{"compound": "PtSSe", "system": "two-dimensional structure", "method": "DFT-PBEsol", "length of lattice vector a [Å]": 3.612, "b-axis lattice constant [Å]": 6.263, "vertical distance between the top and bottom atoms [Å]": 2.611}
{"compound": "HfSSe", "space_group": "P3m1", "system": "As substituting for Se (site 2 of 4), 25% As", "method": "PBE+D3(BJ)", "length of lattice vector a [Å]": 3.615, "c lattice constant [Å]": 23.66, "mean distance between the dopant and its 3 nearest neighbours [Å]": 2.737, "relative change in volume per atom [%]": -2.400}